First-principles data

- LaFe2C2 (lanthanum iron carbide) (I4/mmm): AM05+U density of electronic states g(E) within roughly 0.2 eV on either side of the Fermi level 0.677 states/eV per atom
- Ta5Rh intermetallic (Cmmm), +2% [100] uniaxial strain: HSE03 density of electronic states g(E) within roughly 0.2 eV on either side of the Fermi level 0.599 states/eV per atom, elastic strain energy 3.482 meV atom⁻¹, axial stress under uniaxial loading (tensile positive) 3.059 GPa
- TaPd intermetallic (P4/mmm): OFR2 density of electronic states g(E) within roughly 0.2 eV on either side of the Fermi level 0.749 states/eV per atom, avg. Fermi velocity v_F 5.360 10⁵ m/s
- WPd6Au2 intermetallic (C2/m): SOGGA density of electronic states g(E) within roughly 0.2 eV on either side of the Fermi level 0.801 states/eV per atom
- BaIrF6 (barium iridium fluoride) (R-3m): vdW-DF density of electronic states g(E) within roughly 0.2 eV on either side of the Fermi level 0.890 states/eV per atom, spin polarisation near the Fermi level -98.15 %, maximum atom-resolved spin moment 0.662 μB
- MnOsSi2 (manganese osmium silicide) (P21), P = 12 GPa: r2SCAN density of electronic states g(E) within roughly 0.2 eV on either side of the Fermi level 0.398 states/eV per atom, spin polarisation near the Fermi level -74.85 %, maximum atom-resolved spin moment 1.048 μB
- 2H-NbS2 (P63/mmc): r²SCAN+D3(BJ) density of electronic states g(E) within roughly 0.2 eV on either side of the Fermi level 0.892 states/eV per atom, Hill-averaged shear modulus G_H 24.94 GPa, VRH-averaged elastic modulus E 64.75 GPa, relative energy vs. the R3m polymorph 2.14 meV atom⁻¹, polycrystalline Poisson's ratio ν (Hill average) 0.298
- MnAu4Mg3 intermetallic (I4/mmm): LDA density of electronic states g(E) within roughly 0.2 eV on either side of the Fermi level 0.344 states/eV per atom, spin polarisation near the Fermi level -15.19 %, maximum atom-resolved spin moment 3.793 μB
- Fe4PtPd2Ni3 intermetallic (P4mm): LDA density of electronic states g(E) within roughly 0.2 eV on either side of the Fermi level 0.938 states/eV per atom, spin polarisation near the Fermi level -41.52 %, maximum atom-resolved spin moment 2.674 μB
- CeRu2As2 (cerium ruthenium arsenide) (I4/mmm), +2% (001) biaxial strain: r²SCAN-L density of electronic states g(E) within roughly 0.2 eV on either side of the Fermi level 1.120 states/eV per atom, spin polarisation near the Fermi level 56.38 %, maximum atom-resolved spin moment 0.870 μB
- ZrTiIr6 (Fm-3m), +1.6% uniaxial strain along [001]: TM density of electronic states g(E) within roughly 0.2 eV on either side of the Fermi level 0.715 states/eV per atom, elastic strain energy 3.432 meV atom⁻¹, axial stress under uniaxial loading (tensile positive) 4.861 GPa
- ScSi2 (scandium silicide) (Cmcm): PBEsol density of electronic states g(E) within roughly 0.2 eV on either side of the Fermi level 0.363 states/eV per atom